[HISS] monoclinic hafnium oxide, complex formed by a H interstitial defect and Sn replacing Hf, N↑ − N↓ equivalent to 1 μB at q = 0 and 0 μB at q = -1, higher-lying local minimum at q = 0 (remark: one charge is never the lowest (negative U); it has rearranged away from the named sites): ΔQ (0/-1) = 3.68 amu^½ Å, maximum displacement of any atom between the q = 0 and q = -1 geometries = 0.70 Å
[optB88-vdW//rev-vdW-DF2] AlH(CH₃)Cl on Al/Cu-terminated η2-CuAl(001) (axis setting b < c < a) (remark: the same calculation in rev-vdW-DF2 missed its lab check): energy of adsorption (negative = exothermic) = -2.10 eV, formation energy relative to Al(s), CH₄(g), HCl(g) and H₂(g) = -2.34 eV
[HSE06 on r2SCAN geometries] GaSb:Cd (F-43m, [Cd] = 1.1×10²¹ cm⁻³, 6.25% of the Ga sublattice), periodic doping, neutral charge state, lattice vectors held at pristine r2SCAN+rVV10 values, SOC off (remark: not checked against measurements): hole–dopant scattering potential (rms matrix element × cell volume) for states 0.73 Å⁻¹ apart and 0.32 eV from the band edge = 100 eV Å³
[r2SCAN with HSE06 band edges] InAl3P4 in P-43m, Fe on Al's site, an ordered alloy (remark: such peaks were too low in GaN; this method missed its lab check on levels): luminescence band maximum for radiative capture of a hole by the defect with charge -1 = 1.22 eV
[TASK on r2SCAN geometries] InSb (space group F-43m) doped with 9.0×10²⁰ cm⁻³ Se occupying 6.25% of the Sb sublattice, periodic doping, neutral charge state, lattice vectors held at pristine r2SCAN+rVV10 values, SOC off (remark: not checked against measurements): impurity scattering potential for electrons (rms matrix element times cell volume) at q = 0.96 Å⁻¹ and 0.72 eV from the conduction band edge = 92 eV Å³
[ωB97M-V//r2SCAN+rVV10] EtOH adsorbed on zinc-blende ZnS(110), with one H2S for each top Zn, a third of them split into SH and H, non-dissociative adsorption, θ = 0.82 nm⁻² (remark: not checked against measurements): adsorption energy, defined as E(adsorbate/surface) − E(surface) − E(free adsorbate) = -0.56 eV
[PBEsol] a single Nb adatom at a B step (with a triangular microfacet) of Rh(111) (remark: the adatom is metastable, as it's lower once it enters or rearranges the surface): total-energy difference, adatom at the base of the step minus adatom on the terrace = -0.890 eV
[HSE06] regular Al-O bond near the interface of amorphous Al₂O₃ on β-Ga₂O₃(-201), 1.1 Å into the amorphous Al2O3 from interface 2, total charge 0, reaction: Al-O + H2 → Al-H + H-O (remark: one path at one site in one model; not checked against measurements): forward barrier height = 1.13 eV, reverse energy barrier = 0.08 eV, energy change of the reaction (products minus reactants) = 1.06 eV
[r²SCAN] amorphous In-Zn oxide (In:Zn = 1:1), 36 Zn atoms, defect-free, quenched sample 6 (remark: such values missed their lab check; a learned potential made the glass): absolute zinc-67 quadrupolar coupling C_Q averaged over all zinc atoms = 22.3 MHz, magnitude of the ⁶⁷Zn quadrupole coupling constant C_Q averaged over the 30 atoms with 4 O nearest neighbors = 23.3 MHz, magnitude of the ⁶⁷Zn quadrupole coupling constant C_Q averaged over the 5 atoms with 5 O nearest neighbors = 19.5 MHz
[r²SCAN] In-substituted m-phase HfO₂ (P21/c) with an In cation fraction of 6.25% and a compensating O-vacancy fraction of 1.56%, film constrained in plane to the (111) net of the polar phase, biaxially strained by -2%, own lowest-energy orientation, alloy modeled by one Hf₃₀In₂O₆₃ SQS (remark: not checked against measurements; the monoclinic phase is strongly distorted): ΔE relative to the polar Pca2_1 film = -9.2 meV per formula unit
[transition-state theory on r2SCAN+rVV10] a single Ni adatom at an A step (with a square microfacet) of Ir(111) (remark: this method missed its lab check on barriers; functionals disagree on its spin): hop frequency per pathway along the bottom of the step at 25 °C = 0.13 s⁻¹, hop frequency per pathway along the bottom of the step at 100 °C = 75 s⁻¹, hop frequency per pathway along the bottom of the step at 250 °C = 110000 s⁻¹, hop frequency per pathway along the bottom of the step at 400 °C = 5.9e+06 s⁻¹
[optB86b-vdW on r2SCAN geometries] TiSi₂ (titanium disilicide) in Fddd, Mg hopping between interstitial positions, lattice parameters a < b < c (remark: not checked against measurements): migration barrier E_m (∥ [101]) = 0.59 eV, migration barrier in all three dimensions = 0.99 eV, energy of the true interstitial relative to the lowest-energy configuration, in which it occupies a host site = 0.49 eV
[HSE06 on r2SCAN geometries] AlSb:Cd (F-43m, [Cd] = 1.1×10²¹ cm⁻³, 6.25% of the Al sublattice), periodic doping, neutral charge state, lattice vectors held at pristine r2SCAN+rVV10 values, SOC off (remark: not checked against measurements): energy of the VBM above the Fermi level for the undoped host at the same hole concentration, assuming rigid bands = 0.277 eV, electronic density of states at E_F from the undoped band structure, held rigid with the same number of valence band holes = 6.1e+21 per eV per cm³
[r2SCAN on r2SCAN+rVV10 geometries] hydroxylated bixbyite In2O3(111), with 3.4 bridging OH per nm², surface In atom (bonded to 5 O; 1.5 Å below the adsorbate-free surface's top heavy atom) beside the adsorbed product of the step O-H* + GaEt3 → O-GaEt2* + C2H6, coverage 0.56 per nm² (remark: the product may have lower forms): Bader atomic charge q(In) in the electronic ground state = 1.88 e, final-state Bader charge of In, including the core-hole charge = 2.28 e
[DD-r2SCAN] alpha-quartz silica in P3₂21, complex formed by Mg replacing Si and C replacing O, most favourable atomic arrangement for each defect charge (remark: depends on the cell's size; the spin is unsure; not checked against measurements): donor level (+1/0) above E_v = 5.97 eV, ∂(ε(+1/0) − E_VBM)/∂P = 173 meV/GPa, pressure coefficient of the energy separation from the (+1/0) level up to the CBM = -44 meV/GPa
[r2SCAN on r2SCAN+rVV10 geometries] non-crystalline Al₂O₃ carrying 7.2 OH per nm² of surface, surface O atom (bonded to Al, and to Ti of the adsorbate; 0.1 Å below the adsorbate-free surface's top heavy atom) beside the adsorbed product of the step O-H* + TiCl4 → O-TiCl3* + HCl, θ = 0.90 nm⁻² (remark: one small patch, and a learned potential made the glass; the surface is metastable, as it has a lower form; the product may have lower forms): Bader atomic charge q(O) in the electronic ground state = -1.20 e, final-state Bader charge of O, including the core-hole charge = -0.74 e
[r2SCAN+rVV10] unsupported 6-cation-layer (010) slab cleaved from ferroelectric o-Hf₀.₅Zr₀.₅O₂ (Pca21), polar along c, Hf and Zr ordered in alternate layers, after adsorption of 1 HCl on each face of the 27 Å² cell (remark: not checked against measurements; the bare film is only metastable; sensitive to the arrangement of H): ionisation energy minus that of the adsorbate-free film (taken from the bulk valence band edge, mean of both sides) = 0.55 eV
[transition-state theory with Eckart tunneling on r2SCAN-D4//ωB97X-D3(BJ)] gas-phase formation of PtF₂(CO)₂ and HCl from PtClF(CO)₂ and HF by protonolysis (remark: the same calculation in ωB97M-V missed its lab check on rates): log10(k_∞/cm³ molecule⁻¹ s⁻¹) at 100 °C = -22.7, log10(k_∞/cm³ molecule⁻¹ s⁻¹) at 200 °C = -20.7, log10(k_∞/cm³ molecule⁻¹ s⁻¹) at 300 °C = -19.4, log10(k_∞/cm³ molecule⁻¹ s⁻¹) at 400 °C = -18.5
[harmonic transition-state theory on optB88-vdW//rev-vdW-DF2] elementary step MoNI₃* + H* → MoNI₂* + HI* on β-Mo₂N(001) with mixed Mo/N termination (remark: the same calculation in rev-vdW-DF2 missed its lab check on barriers; the program warned about an electronic state; the barrier may be far too high, as the path may not begin at the reactant's lowest pose; the path's real top is probably higher; probably too high; only an estimate, as no saddle converged): log10 of the forward rate constant in site⁻¹ s⁻¹ at 200 °C and unit coverages = -10.2, log10 of the forward rate constant in site⁻¹ s⁻¹ at 300 °C and unit coverages = -6.0, log10 of the forward rate constant in site⁻¹ s⁻¹ at 400 °C and unit coverages = -3.0, log₁₀(k_−1/s⁻¹), reverse step, per site with θ = 1 for each reacting adsorbate, T = 300 °C = 10.1
[r2SCAN+rVV10] (111) surface of cubic bixbyite Y₂O₃, initially clean, following adsorption of 0.5 HBr nm⁻², cell area 1.94 nm² (remark: from a provisional projection): Br-Y ICOHP (avg.), added Br attached to 3 Y = -1.86 eV, mean bromine–yttrium bond order (ICOBI) for added bromine bound to 3 Y = 0.30
[HSE06 + one-dimensional multiphonon theory] monoclinic ZrO2 in P21/c, interstitial N, net spin 0 μB at charge +1 and 1 μB at charge 0, in a metastable form at charge +1 (remark: a lower electronic state was found; one charge is never the lowest (negative U); the carrier changes its orbital on the way; one vibration describes it poorly; the host also self-traps holes; such values missed their lab check badly, and real capture can be far faster): direct nonradiative multiphonon hole capture cross section at T = 300 K, initial charge state 0 = 3.7e-18 cm², direct nonradiative multiphonon hole capture cross section at T = 150 K, initial charge state 0 = 3.1e-18 cm², direct nonradiative multiphonon hole capture cross section at T = 450 K, initial charge state 0 = 4.9e-18 cm², hole capture coefficient C_p at 300 K by direct multiphonon capture, initial charge state 0 = 2.4e-11 cm³/s, local Arrhenius activation energy of the cross-section for capturing a hole at charge 0, near 300 K = 0.01 eV
[ωB97X-D3(BJ)] gaseous SiF3(iPr-amd)⁺, doublet, cation of: (N,N'-diisopropylacetamidinato)trifluorosilane: smallest fluorine–silicon–nitrogen angle = 88 degrees, ∠(F–Si–N)_max = 159 degrees, θ(N–Si–N) = 65 degrees
[rev-vdW-DF2] bare tetragonal SrTiO3(001), SrO-ended, ordered monolayer of the amine C18H39N (R-NH2 → RNH2*, R = octadecyl), 1-molecule cell, 3.3 molecules/nm² (remark: this kind of calculation missed its lab check; such tilts were far too large): chain tilt with respect to the substrate normal = 55 degrees
[transition-state theory with Eckart tunneling on PBE0-D3(BJ)//ωB97X-D3(BJ)] the gas-phase oxidative addition Rh(Me-amd)(CO)2 + HI → RhH(Me-amd)I(CO)2, Me-amd: N,N'-dimethylacetamidinate (remark: the same calculation in ωB97M-V missed its lab check on rates; may be far slower at low pressure): log10(k_∞/cm³ molecule⁻¹ s⁻¹) at 100 °C = -14.6, log10(k_∞/cm³ molecule⁻¹ s⁻¹) at 200 °C = -14.5, log10(k_∞/cm³ molecule⁻¹ s⁻¹) at 300 °C = -14.3, log10(k_∞/cm³ molecule⁻¹ s⁻¹) at 400 °C = -14.2
[r2SCAN+rVV10] cluster of 4 tin atoms on an octahedrally coordinated (1T) SnS₂ monolayer, lowest-energy structure lying parallel to the surface: smallest Sn-Sn separation within the cluster = 3.00 Å, shortest distance to a surface S atom = 2.51 Å, Bader net charge on the supported cluster (positive = electron-deficient) = 1.38 e, m_s of the cluster (Hirshfeld, net) = 0.0 Bohr magnetons, cluster–support adhesion energy, E_adh (gas-phase cluster fixed in the adsorbed geometry as reference, positive for binding) = 2.36 eV
[HSE06 on r2SCAN geometries] indium zinc oxide (amorphous, 2 In per 1 Zn), O atom (bonded to 4 In; 3.93 Å from the defect) at interstitial H (charge -1; as H on metal; nearest metals In at 1.8 Å, In at 2.1 Å, In at 2.4 Å, Zn at 3.0 Å and Zn at 3.1 Å) (remark: such values missed their lab check; a learned potential made the glass; usually not the lowest form at this charge): NQCC C_Q for ¹⁷O = -2.58 MHz
[optB86b-vdW on r2SCAN geometries] WC (tungsten carbide) in P-6m2, K replacing W (remark: not checked against measurements; may not be converged with the cell's size): K impurity formation energy, referenced to bulk K and bulk W = 10.66 eV
[r2SCAN+rVV10] uncovered AlAs(110) surface, band of the skeletal bend at C bonded to As and three C (mixed with the rock of CH3 bonded to C; the lower in wavenumber of 2 such; 2 modes per cell) at the reacting site after the step AsH2C(CH3)3(g) → AsHC(CH3)3* + H* (at two bonded surface atoms (bare Al and bare As)), simulation cell of 1.4 nm² (remark: the product may have lower forms): lowest harmonic frequency in the band = 385 1/cm, max. harmonic freq. in the band = 390 1/cm
[collision-limit rate theory on r2SCAN-D4//ωB97X-D3(BJ)] gas-phase formation of RuH₂(CO)₃ and HCl from RuHCl(CO)₃ and H₂ by protonolysis (remark: the same calculation in ωB97M-V missed its lab check on rates; no saddle was found, and the real rate may be far lower): upper bound on log10(k_∞/cm³ molecule⁻¹ s⁻¹) at 100 °C = -19.9, upper bound on log10(k_∞/cm³ molecule⁻¹ s⁻¹) at 200 °C = -17.3, upper bound on log10(k_∞/cm³ molecule⁻¹ s⁻¹) at 300 °C = -15.6, upper bound on log10(k_∞/cm³ molecule⁻¹ s⁻¹) at 400 °C = -14.5
[ωB97M-V/C-PCM//B3LYP-D4] aqueous HF + H₃O⁺ attack breaking the Si-O bond of Si(CH₂NH₂)(OH)₂-OSiH₃ (cluster model of a low-k dielectric film or a silane monolayer), 3 extra explicit H2O, [preassociated etchant] = 1 M, associative mechanism (remark: this method missed its lab check): G_rel of the reactant complex (RC) at 25 °C, with the infinitely separated reactants set to zero = -56.4 kJ/mol, ΔG_TS1 relative to the sum of the isolated reactants (Si–F bond making, T = 25 °C) = -25.6 kJ/mol, free-energy difference at 25 °C (first intermediate, an adduct, minus separated reactants) = -49.2 kJ/mol, free energy of intermediate 2 (an adduct) with respect to the isolated reactants at 25 °C = -45.7 kJ/mol, G(TS3, Si-O breaking) − ΣG(isolated reactants) at 25 °C = -47.7 kJ/mol, relative free energy of the product complex (PC) at 25 °C, with the sum of the isolated reactants set to zero = -69.1 kJ/mol
[binary-encounter-Bethe (BEB) theory on G0W0 levels//ωB97X-D3(BJ)] gaseous CH2ClI, name: chloroiodomethane (remark: not checked against measurements): total electron impact ionisation cross-section at 100 eV = 10.8 Å², total electron impact ionisation cross-section at 200 eV = 8.11 Å², total electron impact ionisation cross-section at 500 eV = 4.55 Å², total electron impact ionisation cross-section at 1000 eV = 2.71 Å²
[RPBE at r2SCAN's lattice] hexagonal gallium nitride, complex formed by Si replacing Ga and Mg replacing Ga, charge 0, C1 symmetry, local vibrational mode: the highest of 9, mainly a stretch of N-Si: ω_harm = 833 1/cm